| Formula | Symmetry | Functional | Remark | Result |
|---|---|---|---|---|
| ZnFe2(SeO3)4 | Pc | r2SCAN+U | - | net magnetization 0.00 Bohr magnetons per atom |
| LaAg3(CN)6·3H2O | P63/mcm, #193 | r2SCAN+rVV10 | - | modulus of rigidity (G) 14.8 GPa; E 39.2 GPa; Poisson's ratio (μ) 0.33; mass density 3.25 g/cm³; inverse volume compressibility 22.9 GPa; universal anisotropy factor AU 4.0 |
| Ca10 In1 Nb5 O24 | P1, #1 | r2SCAN | - | hole effective mass at 3° from the b axis 4.5 m_0; mh at 11° to the (001) plane normal 21 m_0 |
| Co8 Mg1 Sc3 | R3m, #160 | r2SCAN | - | net magnetization 0.83 Bohr magnetons per atom |
| Cu2 Ga1 In3 | P-4m2, #115 | r2SCAN | - | compression modulus 74 GPa |
| double perovskite La2CoFeO6 | R-3, #148 | GW (G0W0 from r2SCAN) | - | theoretical smallest direct band-gap energy Eg,dir 1.99 eV; theoretical Eg^SOC 1.91 eV; energy separation between the spin-up and spin-down valence band maxima 0.20 eV; absolute energy difference between the majority- and minority-spin CBMs 0.44 eV; renormalisation factor Z at the valence-band maximum 0.65; spectral weight of the quasiparticle peak at the CBM 0.66 |
| Mo1 Pd4 W1 | P4/mmm, #123 | r2SCAN | - | formation energy from the elements -0.05 eV/atom |
| Cr1 I6 K2 Tl1 | R-3, #148 | r2SCAN+U+rVV10 | - | mean K Bader volume 24.5 Å3; mean Tl Bader volume 31.8 Å3; mean Cr Bader volume 11.9 Å3; mean I Bader volume 51.3 Å3 |
| Li2EuScF8 | I-4 | r2SCAN | - | theoretical Eg 1.06 eV |
| As1 Mn2 | Pm, #6 | r2SCAN | - | free-carrier plasma frequency 1.60 eV; square root of the mean-square Fermi velocity 1.72 ×10⁵ m/s; ρ0 × λ 36.0 ×10⁻¹⁶ Ω m²; min. plasma freq. 1.04 eV; maximum plasma frequency 2.09 eV; ρ0λ along the best axis 21.8 ×10⁻¹⁶ Ω m² |
| Cu2 In1 Ti1 | P63/mmc, #194 | r2SCAN | - | 450 nm reflectance 44 %; 550 nm reflectance 51 %; 633 nm reflectance 49 %; 650 nm reflectance 50 % |
| Hf1 Rh1 Sn1 | P-62c, #190 | r2SCAN | metallic, and in good metals electrons carry most of the heat | Pugh's ratio B/G 2.25; longitudinal wave speed cL 4.65 km/s; sound velocity vT (shear mode) 2.46 km/s; mean sound velocity vm 2.75 km/s; TD 309 K; lower limit of lattice thermal conductivity 0.76 W/m-K |
| Au4 Ca1 Ga2 Sc1 | R-3m, #166 | r2SCAN | - | ε′(633 nm) -12; imaginary dielectric function ε2(633 nm) 11 |
| C15H14FeO4 | Cc, #9 | r2SCAN+rVV10 | - | electron effective mass along a 1.4 m_0; me* (⊥ ab) 36 m_0 |
| H6 Pd1 Ra2 | Cmce, #64 | r2SCAN | - | r2SCAN band gap without spin-orbit coupling 2.14 eV |
| Hf1 Mg1 Zr1 | I4mm, #107 | r2SCAN | - | hyperbolic bandwidth 0.00 eV; average interband ε₂ between 800 and 2500 nm 38 |
| MgAlF5·2H2O | Imma, #74 | r2SCAN + spin-orbit coupling | - | r2SCAN+SOC band gap 6.89 eV |
| Al2 Eu1 Pd3 | P6/mmm, #191 | r2SCAN | - | C_abs/V of a small sphere in water (400–700 nm) 28 μm²/μm³; C_abs/V of a small sphere in water (700–1350 nm) 4.3 μm²/μm³ |
| Au4 Ge4 La3 | C2/m, #12 | r2SCAN | - | DOS at EF with SOC 0.33 per eV per atom |
| Ca1 La2 Pt1 | Cmcm, #63 | r2SCAN | - | hyperbolic bandwidth 0.00 eV; average interband ε₂ between 800 and 2500 nm 43 |
| Ba1 O7 U2 | I41/amd, #141 | r2SCAN | - | modulus of rigidity (G) 41.4 GPa; E 106 GPa; Poisson's ratio (μ) 0.28; mass density 7.84 g/cm³; inverse volume compressibility 72.3 GPa; universal anisotropy factor AU 0.68 |
| Ca1 Mo6 S8 | R-3, #148 | r2SCAN | - | average interband ε₂ between 800 and 2500 nm 4.5 |
| Au1 Ba1 In2 Si1 | I4mm, #107 | r2SCAN | - | 5d-projected local density of states at the Fermi level per eV per barium atom 0.34; 5d-projected local density of states at the Fermi level per eV per gold atom 0.064; 5s-projected local density of states at the Fermi level per eV per indium atom 0.079; 5p-projected local density of states at the Fermi level per eV per indium atom 0.28; 3p-projected local density of states at the Fermi level per eV per silicon atom 0.27 |
| Br4 In1 V1 | C2/m, #12 | r2SCAN+U+rVV10 | - | nearest-neighbour bond length d(V–Br) 2.61 Å; nearest-neighbour bond length d(In–Br) 2.92 Å |